Simulation summary

tetragonal SrCo$_{2}$GeP (space group I4mm, No. 107) by r²SCAN (remark: metallic, and in good metals electrons carry most of the heat) -> κ$_{el}$ at 300 K from the Wiedemann–Franz relation 27 W/mK, ratio of bulk to shear moduli (K/G) 1.62, longitudinal sound velocity 5.13 km s⁻¹, shear wave velocity 2.99 km s⁻¹, average acoustic velocity 3.31 km s⁻¹, Debye characteristic temperature 383 K, minimum lattice thermal conductivity 0.93 W/mK
trigonal La$_{3}$P$_{2}$Te (space group P$\bar{3}$m1, No. 164) by r²SCAN+rVV10 -> CIELAB lightness 61, CIELAB a* -1, color parameter b* -3, C* (CIELAB color) 3
orthorhombic LaMnNi$_{4}$ (space group Cmmm, No. 65) by r²SCAN (remark: metallic, and in good metals electrons carry most of the heat) -> ratio of bulk to shear moduli (K/G) 2.41, longitudinal sound velocity 4.97 km s⁻¹, shear wave velocity 2.57 km s⁻¹, average acoustic velocity 2.88 km s⁻¹, Debye characteristic temperature 349 K, minimum lattice thermal conductivity 0.93 W/mK
MgCdTeSe (space group I212121) by r²SCAN+rVV10 -> formation energy -0.91 eV atom⁻¹
MgCd2O3 (space group Cmc21) by r²SCAN -> electron band mass 0.25 mₑ
cubic PtGaSb (space group F$\bar{4}$3m, No. 216) by r²SCAN -> shortest Pt–Ga distance 2.71 Å, shortest Pt–Sb distance 2.71 Å
tetragonal NiRh$_{2}$Pt (space group I$\bar{4}$m2, No. 119) by r²SCAN + SOC -> magnetocrystalline anisotropy constant 3.23 MJ/m³, magnetocrystalline energy 1.1 meV per magnetic atom, magnetic anisotropy field H$_{K}$ 22 T, magnetic hardness parameter 5.47, BH_max limit 27 kJ/m³, net spin magnetization 0.37 T
tetragonal Zr$_{2}$NbSi$_{2}$ (space group P4/mbm, No. 127) by r²SCAN -> reflectance (λ = 450 nm) 46 %, reflectance (λ = 550 nm) 47 %, reflectance (λ = 633 nm) 50 %, reflectance (λ = 650 nm) 50 %
trigonal BaScHO$_{2}$ (space group P3$_{2}$21, No. 154) by HSE -> calculated minimum direct band gap 5.27 eV, calculated SOC-corrected band gap 5.15 eV
Ti3PtAl2C (space group Fd-3m) by r²SCAN -> ω$_{p}$ 1.90 eV, rms electron group velocity at E$_{F}$ 1.44 ×10⁵ m/s, ρλ 22.4 ×10⁻¹⁶ Ω m²
ScNb2Ru5B2 (space group Cmmm) by r²SCAN -> formation energy -0.59 eV atom⁻¹
rhombohedral CdGaSbTe (space group R3m, No. 160) by r²SCAN+rVV10 -> incompressibility 48 GPa
monoclinic Ca$_{2}$AgSn$_{3}$ (space group Cm, No. 8) by r²SCAN -> formation energy -0.48 eV atom⁻¹
Mg2SnGeN4 (space group Pmn21) by r²SCAN -> Ge 4p PDOS per atom integrated over occupied states 1.2, band center ε_4p − E$_{VBM}$ of occupied Ge states -3.60 eV, N 2p PDOS per atom integrated over occupied states 4.6, band center ε_2p − E$_{VBM}$ of occupied N states -2.11 eV
tetragonal LaRuIrSi$_{2}$ (space group I$\bar{4}$m2, No. 119) by r²SCAN -> small-sphere absorption in water over the 400–700 nm range 15 μm²/μm³, small-sphere absorption in water over the 700–1350 nm range 7.9 μm²/μm³
orthorhombic Rh$_{2}$NiGe (space group Fmmm, No. 69) by r²SCAN -> ε$_{2}$^inter(3 eV) 16, ε$_{2}$^inter(5 eV) 8.0